Calculated properties

crystal; symmetry; system; functional; remark; highest stable charge state [e]; minimum stable charge q_min [e]
InSb; -; bromine-on-antimony substitution; DD-RSH-CAM; this method missed its lab check; 2; 0.00
Al8SbAs7; F-43m; O on As's site, an ordered alloy, on the 24g site with 4 Al neighbours at a mean 2.47 Å; DFT-HSE06; this method missed its lab check; 1; -1